Compound & Symmetry & Method & Average DOS within approximately ±0.4 eV of the Fermi level [states/eV per atom] \\
\hline
Ag4AuBa5 & P4/mmm, #123 & GGA-PBEsol & 0.795 \\